Computed values

r²SCAN+SOC gives Y3Sc2InN6 in P4/mmm an E<sub>f</sub> of -1.63 eV per atom.